{"formula": "bare TiN(100)", "case": "reaction [C5H4N]* + Mo(cht)(CO)3 → [C5H4N]Mo(cht)(CO)2* + CO (Mo(cht)(CO)3 = tricarbonyl(cycloheptatriene)molybdenum) at a full inhibitor layer of pyridine (bound by pyridine → C5H4N* + ½ H2; 4.5 per nm²), less one molecule per cell,, 1.78 nm² cell", "xc": "r²SCAN+rVV10", "remark": "a spectator ligand has slipped on or left its metal", "Bader charge of the reacting N atom at the transition state [e]": -1.24, "Bader charge of the reacting Mo atom at the transition state [e]": 1.35, "Bader charge of the reacting C atom at the transition state [e]": 1.15}
{"formula": "amorphous HfO2 with 6.7 OH per nm²", "case": "reaction C6H15OSi* + H2O → C6H16OSi + OH* at a full inhibitor layer of butyl(dimethylamino)dimethylsilane (bound by SiMe2(nBu)(NMe2) + H* → SiC6H15* + C2H7N; 2.5 per nm²), 1.19 nm² cell, gas at 10 Pa", "xc": "transition-state theory on rev-vdW-DF2//r²SCAN+rVV10", "remark": "r2SCAN+rVV10 missed its lab check on layers' densities and losses; crowded by its periodic images; one patch of a glass that a learned potential made", "Arrhenius activation energy of the reaction from the adsorbed state (250 °C) [eV]": 0.54, "log10 of the rate constant of the reaction from the adsorbed state in s⁻¹ (250 °C)": 7.9, "log10 of the reaction probability per collision (250 °C)": -1.9}
{"formula": "a-SiO2 with an OH site density of 4.1 sites/nm²", "case": "reaction C10H23OSi* + H* → C10H24OSi at a full inhibitor layer of (dimethylamino)dimethyl(octyl)silane (bound by SiMe2(nOct)(NMe2) + H* → SiC10H23* + C2H7N; 2.8 per nm²), supercell area of 1.45 nm²", "xc": "rev-vdW-DF2//r²SCAN+rVV10", "remark": "r2SCAN+rVV10 missed its lab check on layers' densities and losses; a higher saddle may lie on the way; an unconfirmed saddle; one patch of a glass that a learned potential made; the slab has a lower form", "activation barrier [eV]": 1.67}
{"formula": "bare Ru(0001)", "case": "bis(acetylacetonato)dicarbonylruthenium adsorbed on a full inhibitor layer of butanethiol (bound by BuSH → C4H9S* + ½ H2; 5.7 per nm²), 1.57 nm² cell", "xc": "rev-vdW-DF2//r²SCAN+rVV10", "remark": "not checked against measurements", "molecular adsorption energy (negative if bound) [eV]": -0.52}
{"formula": "bare (110) face of tungsten", "case": "bis(ethylbenzene)molybdenum adsorbed on a full inhibitor layer of butanethiol (bound by BuSH → C4H9S* + ½ H2; 6.1 per nm²), less one molecule per cell,, supercell area of 1.48 nm²", "xc": "optB88-vdW//r²SCAN+rVV10", "remark": "not checked against measurements; a structure isn't fully relaxed; the reference layer relaxed to a lower form", "molecular adsorption energy (negative if bound) [eV]": -0.81}
{"formula": "bare (111) face of copper", "case": "HfCl4 adsorbed on a full inhibitor layer of 1-hexene (bound by BuCHCH2 → C6H11* + ½ H2; 2.7 per nm²), supercell area of 1.48 nm²", "xc": "transition-state theory on r²SCAN+rVV10", "remark": "not checked against measurements; with estimated vibrations", "Arrhenius activation energy of molecular desorption (250 °C) [eV]": 0.51, "log10 of the prefactor of molecular desorption in s⁻¹ (250 °C)": 16.5, "log10 of the rate constant of molecular desorption in s⁻¹ (150 °C)": 10.3, "log10 of the rate constant of molecular desorption in s⁻¹ (250 °C)": 11.5, "log10 of the rate constant of molecular desorption in s⁻¹ (350 °C)": 12.3}